DFT results

r2SCAN meta-GGA predicts that SnCu2Pd6 (space group C2/m) has a mean atoms-in-molecules (AIM) charge on Pd of -0.22 e, a mean atoms-in-molecules (AIM) charge on Cu of 0.24 e and a mean atoms-in-molecules (AIM) charge on Sn of 0.84 e.
r2SCAN+rVV10 predicts that C6H6ClCuNO3 (space group P-1) has a mean atoms-in-molecules (AIM) charge on N of -1.31 e, a mean atoms-in-molecules (AIM) charge on H of 0.29 e, a mean atoms-in-molecules (AIM) charge on Cu of 1.17 e, a mean atoms-in-molecules (AIM) charge on C of 0.46 e, a mean atoms-in-molecules (AIM) charge on O of -1.24 e and a mean atoms-in-molecules (AIM) charge on Cl of -0.64 e.